Calculated properties

Cd2CaSb2 (P-3m1, No. 164) by HSE06 => calculated E_g^dir 0.82 eV
Y6TeO12 (R-3, No. 148) by HSE06 => calculated E_g^dir 4.97 eV, calculated band gap with SOC 4.81 eV
Zn2CdSrS4 (I-42m, No. 121) by r2SCAN => calculated E_g^dir 2.20 eV
double perovskite NbLa2LiO6 by HSE06 => calculated E_g^dir 5.16 eV
RhSbSe (P213, No. 198) by HSE06 => calculated E_g^dir 1.55 eV
MnMg3Te4 (P-43m, No. 215) by HSE06 => calculated E_g^dir 3.17 eV, calculated band gap with SOC 2.99 eV
ordered Mg0.8Hg0.2S (C2/m, No. 12) by HSE06 => calculated E_g^dir 3.46 eV
M'-LuTaO4 (P2/c) by HSEsol => calculated E_g^dir 6.11 eV, calculated band gap with SOC 5.71 eV, calculated density 10.00 g cm⁻³, formation energy with respect to competing phases -64 meV atom⁻¹ [lab value: LuTaO4 (phase not stated): density = 9.75 g/cm³]
vaterite-type erbium borate (C2/c, No. 15) by HSE06 (remark: 4f levels left out) => calculated E_g^dir 7.45 eV
InAsTe3 (R3m, No. 160) by HSE06 => calculated E_g^dir 1.42 eV
spinel ZnIn2O4 (Fd-3m) by r2SCAN0 => calculated E_g^dir 4.19 eV, calculated density 6.85 g cm⁻³, formation energy with respect to competing phases 31 meV atom⁻¹
magnesium selenite (Pnma, No. 62) by HSE06+D3 => calculated E_g^dir 5.99 eV, calculated density 4.57 g cm⁻³, formation energy with respect to competing phases 18 meV atom⁻¹
NbCuCs2Te4 (Fddd, No. 70) by HSE06 => calculated E_g^dir 1.76 eV
InAuS2 (P63/mmc, No. 194) by HSE06 => calculated E_g^dir 2.06 eV
rock-salt calcium monotelluride by HSE06 => calculated E_g^dir 3.51 eV
scandium digermanate (P21/c, No. 14) by HSE06 => calculated E_g^dir 5.81 eV, calculated band gap with SOC 5.74 eV